Computed values

| Formula | Case | Method | Remark | Result |
|---|---|---|---|---|
| threefold-coordinated Si atom with one dangling bond and three Si neighbours, near the interface between HfSiO₄ and Si(001) | 0.6 Å into the Si from interface 1, the upper (001) face of Si against HfSiO4, total charge 0, reaction: Si• + H2O → Si-OH + H | HSE06 hybrid DFT | one path at one site in one model; the released atom ends up bonded, not free; an end point may not be fully relaxed; more than one step, with one saddle converged; the path dips below its start; the reactants have a lower arrangement; not checked against measurements | forward barrier 0.73 eV |
| Si dangling-bond defect of the N_2O≡Si type near the interface of Si₄O₅N₂ on Si(001) | 1.9 Å into the amorphous Si4O5N2 from interface 1, total charge 0, reaction: Si• + HF → Si-F + H | HSE06 hybrid DFT | one path at one site in one model; the bonds that change differ from those named; the released atom ends up bonded, not free; may include a change elsewhere in the stack; not checked against measurements | forward barrier 1.10 eV |
| threefold-coordinated Si atom with one dangling bond and three Si neighbours, near the interface between HfO₂ and Si(001) | 0.6 Å into the Si from interface 1, the upper (001) face of Si against HfO2, total charge 0, reaction: among the atoms of Si• + HF, a step that breaks Si-Si, Hf-F and O-H and forms Si-F, Si-H and O-Hf | r²SCAN+rVV10 | one path at one site in one model; a more direct path may be much lower; an end point may not be fully relaxed; more than one step, with one saddle converged; not checked against measurements | forward barrier 1.41 eV |
| regular Hf-O bond near the a-HfO₂/a-InGaZn₄O₇ interface | 1.7 Å into the amorphous HfO2 from interface 2, total charge 0, reaction: Hf-O + H2 → Hf-H + H-O | HSE06 hybrid DFT | one path at one site in one model; not checked against measurements | forward barrier 0.35 eV; reverse barrier 0.63 eV; reaction energy (final less initial state) -0.28 eV |
| As dangling bond with mixed Al/Ga/In back bonds (one of each) near the As-terminated In0.5Ga0.5As(001)/Al2O3 interface | 1.0 Å into the In0.5Ga0.5As from interface 2, the lower As-terminated (001) face of In0.5Ga0.5As against Al2O3, total charge 0, reaction: As-H → bare As + H in a nearby bond | r2SCAN meta-GGA | one path at one site in one model; the bonds that change differ from those named; not checked against measurements | forward barrier 1.35 eV |
| near-interface Ga dangling bond backed by three N, SiO₂ on the polar faces of Al₀.₂₅Ga₀.₇₅N | 0.6 Å into the Al0.25Ga0.75N from interface 1, the metal face, (0001), of Al0.25Ga0.75N against SiO2, total charge 0, reaction: Ga• + H2O → Ga-OH + H | HISS | one path at one site in one model; the released atom ends up bonded, not free; an end point may not be fully relaxed; may include a change elsewhere in the stack; more than one step, with one saddle converged; the reactants have a lower arrangement; no saddle lies above both ends; not checked against measurements | forward barrier 1.97 eV |
| a Si dangling bond (backed by three C) near the interface of SiO2 on the polar faces of 4H-SiC (model 3) | 0.6 Å into the 4H-SiC from interface 1, the Si face, (0001), of 4H-SiC against SiO2, total charge +1, reaction: Si-H + H in a bond of the channel → bare Si + H2 | HSE06 hybrid DFT | one path at one site in one model; this method missed its lab check | forward barrier 1.10 eV; reverse barrier 1.06 eV; reaction energy (final less initial state) 0.05 eV |
| a-Al₂O₃/a-InGaZnO₄ interface with a nearby oxygen vacancy | 0.4 Å into the amorphous Al2O3 from interface 2, total charge +1, reaction: H in the O vacancy → the vacancy + H on a nearby anion | HISS | one path at one site in one model; not checked against measurements | forward barrier 1.62 eV |
| a-SiO₂/a-InGaZnO₄ interface with a nearby oxygen vacancy | 1.2 Å into the amorphous InGaZnO4 from interface 2, total charge +2, reaction: H in the O vacancy + H on a nearby anion → the vacancy + H2 | r2SCAN meta-GGA | one path at one site in one model; the bonds that change differ from those named; may include a change elsewhere in the stack; the reactants have a lower arrangement; not checked against measurements | forward barrier 0.76 eV; reaction energy (final less initial state) -0.09 eV |
| a-Al₂O₃/a-In₃GaZn₂O₈ interface with a nearby oxygen vacancy | 1.4 Å into the amorphous Al2O3 from interface 2, total charge +2, reaction: H in the O vacancy + H on a nearby anion → the vacancy + H2 | r2SCAN meta-GGA | one path at one site in one model; the reactants have a lower arrangement; not checked against measurements | forward barrier 1.20 eV |
| oxygen monovacancy in the near-interface region of HfO₂/SiO₂ on (001) Si₀.₇₅Ge₀.₂₅ under Si-matched in-plane strain | 0.3 Å into the Si0.75Ge0.25 from interface 1, the upper (001) face of Si0.75Ge0.25 against SiO2, total charge +1, reaction: Si-H-Si → Si-Si + H on a nearby anion | HSE06 hybrid DFT | one path at one site in one model; not checked against measurements | forward barrier 2.20 eV |
| an O vacancy near the interface of monoclinic HfO2(001) on amorphous SiO2 | 2.2 Å into the amorphous SiO2 from interface 1, total charge 0, reaction: among the atoms of Si-Si + a free H atom, a step that breaks Si-Si and Si-O and forms Si-H | HSE06 hybrid DFT | one path at one site in one model; a more direct path may be much lower; not checked against measurements | forward barrier 0.09 eV; reverse barrier 1.29 eV |